| Compound | Symmetry | System | Functional | Result |
|---|---|---|---|---|
| Cr2AlNbSe6 | R3 | +1.5% (0001) biaxial strain, out-of-plane dimension fixed | PBEsol | ⟨dNN⟩ 2.515 Å; shortest Se–neighbor distance in the first coordination shell 2.497 Å; longest Se bond length in the first coordination shell 2.653 Å |
| Cu2SiO4 | I41/amd | +1.5% strain along [001], no Poisson relaxation | PBEsol | ⟨dNN⟩ 1.728 Å; shortest O–neighbor distance in the first coordination shell 1.649 Å; longest O bond length in the first coordination shell 1.649 Å |
| SrHfTe6 | - | sheet, +4% biaxial strain in its plane | PBEsol | ⟨dNN⟩ 3.092 Å; separation of the outermost nuclei along the surface normal 8.886 Å; shortest Te–neighbor distance in the first coordination shell 2.893 Å |
| CrWN2 | P-6m2 | -1.5% (0001) biaxial strain, out-of-plane dimension fixed | PBEsol | ⟨dNN⟩ 2.067 Å; shortest Cr–neighbor distance in the first coordination shell 2.050 Å; longest Cr bond length in the first coordination shell 2.050 Å |
| TlGaTe2 | - | free-standing 2D crystal | PBEsol | ⟨dNN⟩ 2.694 Å; separation of the outermost nuclei along the surface normal 5.330 Å; a-axis length 4.192 Å; average distance from the Te site to its 3 nearest neighbors 2.780 Å |
| Ag2NiSn | Fm-3m | at the lattice parameters of Cu2NiSn | PBE | ⟨dNN⟩ 2.634 Å; average distance from the Ag site to its 8 nearest neighbors 2.634 Å |
| Ca2AlTaO6 | I4/m | -3% strain along [100], no Poisson relaxation | LDA | ⟨dNN⟩ 1.967 Å; shortest Al–neighbor distance in the first coordination shell 1.849 Å; longest Al bond length in the first coordination shell 1.873 Å |
| CuPt-ordered In2AsSb | R3m | +1.6% biaxial strain in the (11-20) plane, other dimensions held | PBEsol | ⟨dNN⟩ 2.713 Å; shortest As–neighbor distance in the first coordination shell 2.667 Å; longest As bond length in the first coordination shell 2.735 Å |
| ScGa2Al2N5 | C2/m | on the lattice of ScIn2Al2N5 | PBE | ⟨dNN⟩ 2.098 Å; average distance from the Ga site to its 6 nearest neighbors 2.242 Å |
| LaBiAl2O6 | P4/mmm | at the lattice parameters of LaBiFe2O6 | PBEsol | ⟨dNN⟩ 2.059 Å; average distance from the Al site to its 6 nearest neighbors 1.903 Å |
| ordered SrHf0.5Ti0.5O3 | Amm2 | shear strain of +1.5% between the [001] and [100] directions | PBE | ⟨dNN⟩ 2.087 Å; shortest Hf–neighbor distance in the first coordination shell 2.026 Å; longest Hf bond length in the first coordination shell 2.092 Å |
| fluorite-type LuH2 | Fm-3m | +1.5% biaxial strain in the (110) plane, other dimensions held | r2SCAN | ⟨dNN⟩ 2.178 Å; shortest Lu–neighbor distance in the first coordination shell 2.178 Å; longest Lu bond length in the first coordination shell 2.190 Å |